Calculated properties

Q: What does HISS give for an O vacancy with added H near the interface of amorphous HfO2 on amorphous InGa3Zn2O8 (0.7 Å into the amorphous InGa3Zn2O8 from interface 1) (remark: one site in one model; one charge is only metastable; the passivant doesn't stay bonded at the defect; its depth differs with its charge; the same calculation in HSE06 missed its lab check)?
A: The transition level above valence band of amorphous InGa3Zn2O8 (+3/+2) is 5.10 eV.

Q: What does DFT (r2SCAN) give for oxygen vacancy with incorporated hydrogen near the interface between amorphous Al2O3 and the amorphous InGa3Zn2O8 beneath it (1.1 Å deep in a-InGa3Zn2O8, measured from interface 1) (remark: one site in one model; one charge is only metastable; the glass itself may hold the carrier; the passivant doesn't stay bonded at the defect; includes a wider rearrangement of the stack; an unsure charge correction; the same calculation in HSE06 missed its lab check)?
A: The transition level above valence band of amorphous InGa3Zn2O8 (+3/+1) is 2.31 eV.